First-principles data

At the transition-state theory on r²SCAN+rVV10 level, a single ruthenium adatom on two pseudomorphic layers of Au on Ru(0001) (remark: not checked against measurements; the adatom is metastable, as it's lower once it enters or rearranges the surface; the added element's arrangement is assumed) shows a site-to-site jump frequency per path along the easiest direction at 25 °C of 2.1e+07 s⁻¹, a site-to-site jump frequency per path along the easiest direction at 100 °C of 2.2e+08 s⁻¹, a site-to-site jump frequency per path along the easiest direction at 250 °C of 3.1e+09 s⁻¹ and a site-to-site jump frequency per path along the easiest direction at 400 °C of 1.3e+10 s⁻¹. At the transition-state theory on RPBE level, a lone F ad-atom on Co(0001) (remark: the same calculation in r2SCAN+rVV10 missed its lab check on barriers; only a scale, as the barrier is under 3 kT) shows a site-to-site jump frequency per path along the easiest direction at 400 °C of 2.7e+11 s⁻¹. At the transition-state theory on RPBE with r²SCAN+rVV10's prefactor level, an individual W ad-atom on W(110) whose topmost layer has one in four atoms replaced by Cu (remark: not checked against measurements; the added element's arrangement is assumed) shows a site-to-site jump frequency per path along the easiest direction at 25 °C of 4.8e-10 s⁻¹, a site-to-site jump frequency per path along the easiest direction at 100 °C of 1.1e-05 s⁻¹, a site-to-site jump frequency per path along the easiest direction at 250 °C of 1.1 s⁻¹ and a site-to-site jump frequency per path along the easiest direction at 400 °C of 610 s⁻¹. At the transition-state theory on PBEsol level, an individual Cu ad-atom on Cu(100) whose topmost layer has one in four atoms replaced by Mo (remark: not checked against measurements; the added element's arrangement is assumed) shows a site-to-site jump frequency per path along the easiest direction at 25 °C of 1400 s⁻¹, a site-to-site jump frequency per path along the easiest direction at 100 °C of 110000 s⁻¹, a site-to-site jump frequency per path along the easiest direction at 250 °C of 1.6e+07 s⁻¹ and a site-to-site jump frequency per path along the easiest direction at 400 °C of 2.5e+08 s⁻¹. At the transition-state theory on r²SCAN+rVV10 level, an isolated Cu adatom on Mo(110) with 25% Pb in the top layer (remark: not checked against measurements; the added element's arrangement is assumed) shows a site-to-site jump frequency per path along the easiest direction at 25 °C of 0.41 s⁻¹, a site-to-site jump frequency per path along the easiest direction at 100 °C of 190 s⁻¹, a site-to-site jump frequency per path along the easiest direction at 250 °C of 200000 s⁻¹ and a site-to-site jump frequency per path along the easiest direction at 400 °C of 9.7e+06 s⁻¹. According to transition-state theory on RPBE with rev-vdW-DF2's prefactor, a lone Mo adatom on Ti-terminated TiN(111) with nothing else adsorbed (remark: the same calculation in r2SCAN+rVV10 missed its lab check on barriers; the search for paths was incomplete; a saddle lies slightly off the traced path; the program warned about an electronic state; the slab's magnetism may be an artefact) has a site-to-site jump frequency per path along the easiest direction at 25 °C of 1e+09 s⁻¹, a site-to-site jump frequency per path along the easiest direction at 100 °C of 4.8e+09 s⁻¹, a site-to-site jump frequency per path along the easiest direction at 250 °C of 2.9e+10 s⁻¹ and a site-to-site jump frequency per path along the easiest direction at 400 °C of 7.9e+10 s⁻¹. At the transition-state theory on HSE06//r²SCAN+rVV10 level, a single Rh adatom on diamond(111), with one H on each top C atom (remark: the same calculation in r2SCAN+rVV10 missed its lab check on barriers; it has partly or wholly broken a bond of the surface; the prefactor is assumed, and may be tenfold off) shows a site-to-site jump frequency per path along the easiest direction at 25 °C of 1.9e-06 s⁻¹, a site-to-site jump frequency per path along the easiest direction at 100 °C of 0.013 s⁻¹, a site-to-site jump frequency per path along the easiest direction at 250 °C of 310 s⁻¹ and a site-to-site jump frequency per path along the easiest direction at 400 °C of 89000 s⁻¹. According to transition-state theory on PBEsol with r²SCAN+rVV10's prefactor, a lone W ad-atom on Ir(100) (remark: the same calculation in r2SCAN+rVV10 missed its lab check on barriers) has a site-to-site jump frequency per path along the easiest direction at 25 °C of 6.3e-17 s⁻¹, a site-to-site jump frequency per path along the easiest direction at 100 °C of 3.5e-11 s⁻¹, a site-to-site jump frequency per path along the easiest direction at 250 °C of 0.00012 s⁻¹ and a site-to-site jump frequency per path along the easiest direction at 400 °C of 0.52 s⁻¹. According to transition-state theory on PBEsol, a single Cu adatom on 1 ML pseudomorphic Ru/Rh(111) (remark: not checked against measurements; the added element's arrangement is assumed) has a site-to-site jump frequency per path along the easiest direction at 25 °C of 1.8e+10 s⁻¹ and a site-to-site jump frequency per path along the easiest direction at 100 °C of 4.8e+10 s⁻¹. At the transition-state theory on RPBE with r²SCAN+rVV10's prefactor level, an isolated Cu adatom on Ta(110) with 25% Al in the top layer (remark: not checked against measurements; the added element's arrangement is assumed) shows a site-to-site jump frequency per path along the easiest direction at 25 °C of 90000 s⁻¹, a site-to-site jump frequency per path along the easiest direction at 100 °C of 2.6e+06 s⁻¹, a site-to-site jump frequency per path along the easiest direction at 250 °C of 1.2e+08 s⁻¹ and a site-to-site jump frequency per path along the easiest direction at 400 °C of 1e+09 s⁻¹.